- Sc$_{2}$InN$_{3}$ (space group C2/c), neutral point defect In$_\text{Sc}$ (site 2 of 2), calculated in a cell of 36 atoms: r2SCAN mean outward shift of the defect site's first shell of neighbours 0.045 Å, largest shift of a host atom 0.062 Å
- MgHg$_{2}$Te$_{3}$ (space group P3m1), neutral point defect V$_\text{Mg}$ (site 1 of 2), calculated in a cell of 48 atoms: r2SCAN mean outward shift of the defect site's first shell of neighbours -0.203 Å, largest shift of a host atom 0.353 Å
- FeRhNi6 (space group P-6m2), neutral Fe-on-Ni antisite (site 2 of 2), 24-atom cell: r2SCAN mean outward shift of the defect site's first shell of neighbours 0.007 Å, largest shift of a host atom 0.014 Å
- P$_{2}$S$_{7}$ (space group P$\bar{1}$), neutral point defect V$_\text{P}$ (site 1 of 2), calculated in a cell of 36 atoms: HSE06+D3 mean outward shift of the defect site's first shell of neighbours -0.368 Å, largest shift of a host atom 1.806 Å
- CsNaPb$_{2}$Br$_{6}$ (space group R3), neutral point defect V$_\text{Br}$ (site 2 of 2), calculated in a cell of 30 atoms: r2SCAN mean outward shift of the defect site's first shell of neighbours -0.085 Å, largest shift of a host atom 0.600 Å
- Mo2VReTe8 (space group Imm2), neutral Te vacancy (site 2 of 4), 24-atom cell: r2SCAN+rVV10 (remark: doubtful: the cell, or its vacuum, may be too small for this result) mean outward shift of the defect site's first shell of neighbours 0.483 Å, largest shift of a host atom 1.682 Å
- Ba5Ag2Sn (space group Fmmm), neutral Sn vacancy, 32-atom cell: PBEsol mean outward shift of the defect site's first shell of neighbours 0.094 Å, largest shift of a host atom 0.324 Å
- Y$_{3}$Rh$_{8}$Ga (space group Cm), neutral point defect V$_\text{Y}$ (next to 3 Ga, 12 Rh and 1 Y), calculated in a cell of 36 atoms: PBEsol mean outward shift of the defect site's first shell of neighbours -0.217 Å, largest shift of a host atom 1.107 Å
- Ge$_{7}$Si$_{5}$ (space group Pm), neutral point defect Ge$_\text{Si}$ (site 1 of 5), calculated in a cell of 24 atoms: r2SCAN mean outward shift of the defect site's first shell of neighbours 0.034 Å, largest shift of a host atom 0.040 Å
- Ti$_{3}$Fe$_{8}$Al (space group R3m), neutral point defect V$_\text{Fe}$ (site 2 of 4), calculated in a cell of 36 atoms: PBEsol (remark: doubtful) mean outward shift of the defect site's first shell of neighbours -0.079 Å, largest shift of a host atom 0.090 Å
- Zn$_{2}$Cr$_{3}$AlSe$_{8}$ (space group R$\bar{3}$m), neutral point defect V$_\text{Zn}$, calculated in a cell of 28 atoms: r2SCAN mean outward shift of the defect site's first shell of neighbours -0.029 Å, largest shift of a host atom 0.117 Å
- La$_{2}$Pd$_{4}$NiSb$_{3}$ (space group P$\bar{4}$m2), neutral point defect V$_\text{Pd}$ (site 2 of 3), calculated in a cell of 30 atoms: r2SCAN mean outward shift of the defect site's first shell of neighbours -0.106 Å, largest shift of a host atom 0.108 Å
- MnFeGa (space group I4mm), neutral point defect Fe$_\text{Mn}$, calculated in a cell of 27 atoms: PBEsol (remark: doubtful) mean outward shift of the defect site's first shell of neighbours 0.003 Å, largest shift of a host atom 0.021 Å
- Cu$_{4}$MnSi$_{2}$S$_{7}$ (space group P1), neutral point defect V$_\text{S}$ (site 2 of 4), calculated in a cell of 28 atoms: r2SCAN mean outward shift of the defect site's first shell of neighbours -0.354 Å, largest shift of a host atom 1.109 Å
- Au$_{14}$AgAl (space group P4/mmm), neutral point defect V$_\text{Au}$ (site 3 of 5), calculated in a cell of 32 atoms: r2SCAN mean outward shift of the defect site's first shell of neighbours -0.052 Å, largest shift of a host atom 0.099 Å
- Ir2Co5Ni3 (space group Cm), neutral Ni vacancy (site 2 of 3), 30-atom cell: r2SCAN mean outward shift of the defect site's first shell of neighbours -0.019 Å, largest shift of a host atom 0.060 Å
- silver cadmium iodide (Ag$_{2}$CdI$_{4}$) (space group I$\bar{4}$2m), neutral point defect V$_\text{Ag}$, calculated in a cell of 35 atoms: r2SCAN mean outward shift of the defect site's first shell of neighbours -0.145 Å, largest shift of a host atom 0.148 Å
- ZrPd5Ga (space group P4/mmm), neutral Pd-on-Ga antisite, 28-atom cell: r2SCAN mean outward shift of the defect site's first shell of neighbours 0.061 Å, largest shift of a host atom 0.062 Å
- Pt$_{7}$Sn (space group Fm$\bar{3}$m), neutral point defect V$_\text{Pt}$ (next to 12 Pt), calculated in a cell of 32 atoms: r2SCAN mean outward shift of the defect site's first shell of neighbours -0.059 Å, largest shift of a host atom 0.059 Å
- ZrTi$_{3}$NbN$_{5}$ (space group R3m), neutral point defect V$_\text{Ti}$ (site 3 of 3), calculated in a cell of 40 atoms: r2SCAN mean outward shift of the defect site's first shell of neighbours 0.081 Å
- Nb$_{2}$MoAlC$_{2}$ (space group P3m1), neutral point defect V$_\text{Mo}$ (3-fold site), calculated in a cell of 48 atoms: r2SCAN mean outward shift of the defect site's first shell of neighbours -0.046 Å, largest shift of a host atom 0.098 Å
- FrRb$_{2}$Ag$_{3}$As$_{2}$ (space group R$\bar{3}$m), neutral point defect V$_\text{Rb}$, calculated in a cell of 32 atoms: r2SCAN mean outward shift of the defect site's first shell of neighbours -0.068 Å, largest shift of a host atom 0.405 Å
- Zr2Pd2Ag2InAl (space group P-4m2), neutral Al vacancy, 32-atom cell: r2SCAN mean outward shift of the defect site's first shell of neighbours -0.042 Å, largest shift of a host atom 0.158 Å
- La$_{2}$PdZnO$_{6}$ (space group R$\bar{3}$), neutral point defect Pd$_\text{La}$, calculated in a cell of 30 atoms: HSE06 mean outward shift of the defect site's first shell of neighbours -0.270 Å, largest shift of a host atom 0.368 Å
- Sr2Mg5Si3 (space group P4mm), neutral Si-on-Mg antisite (8-fold site), 30-atom cell: r2SCAN mean outward shift of the defect site's first shell of neighbours -0.063 Å, largest shift of a host atom 0.162 Å
- Ni$_{9}$Ga$_{2}$As (space group P4/mmm), neutral point defect V$_\text{Ni}$ (site 4 of 4), calculated in a cell of 48 atoms: PBEsol mean outward shift of the defect site's first shell of neighbours -0.034 Å, largest shift of a host atom 0.049 Å
- La$_{4}$PdAg$_{3}$ (space group Pmm2), neutral point defect Ag$_\text{La}$ (next to 3 Ag and 4 Pd), calculated in a cell of 32 atoms: r2SCAN mean outward shift of the defect site's first shell of neighbours -0.018 Å, largest shift of a host atom 0.272 Å
- Ge$_{2}$Sb$_{4}$STe$_{7}$ (space group Pm), neutral point defect V$_\text{Sb}$ (site 1 of 4), calculated in a cell of 28 atoms: r2SCAN+rVV10 mean outward shift of the defect site's first shell of neighbours -0.058 Å, largest shift of a host atom 0.487 Å
- SrNi$_{6}$P$_{2}$ (space group P4/mmm), neutral point defect V$_\text{Ni}$ (14-fold site), calculated in a cell of 36 atoms: r2SCAN mean outward shift of the defect site's first shell of neighbours -0.045 Å, largest shift of a host atom 0.112 Å
- Ta$_{3}$Sn (space group P4/mmm), neutral point defect Sn$_\text{Ta}$ (site 1 of 2), calculated in a cell of 32 atoms: r2SCAN mean outward shift of the defect site's first shell of neighbours 0.019 Å, largest shift of a host atom 0.103 Å
- ScGaAl$_{2}$N$_{4}$ (space group Cmmm), neutral point defect V$_\text{Sc}$, calculated in a cell of 32 atoms: r2SCAN mean outward shift of the defect site's first shell of neighbours 0.033 Å, largest shift of a host atom 0.108 Å
- MgTa$_{3}$Fe$_{8}$ (space group Cm), neutral point defect V$_\text{Fe}$ (site 2 of 4), calculated in a cell of 36 atoms: r2SCAN mean outward shift of the defect site's first shell of neighbours -0.095 Å, largest shift of a host atom 0.126 Å